Computed values

With DFT-HSE06, we obtain for Zn substituting for V in scheelite-type ScVO4 (I41/a) (1 in 4) (remark: doubtful: it includes the strain energy of another functional's geometry) an energy of substitution of 9.78 eV.

Calculations on Bi substituting for Cu in CuInTe2 (I-42d) (1 in 8) with DFT-r2SCAN (remark: doubtful) yield an energy of substitution of 2.61 eV.

With DFT (LDA), we obtain for Te_Br in HPbSeBr (C2/m) (1 of 6 replaced) (remark: doubtful: it includes the strain energy of another functional's geometry) an energy of substitution of 2.38 eV.

Calculations on Mg_Sb in permingeatite (Cu3SbSe4) (1 of 4 replaced) with DFT-r2SCAN yield an energy of substitution of -1.87 eV.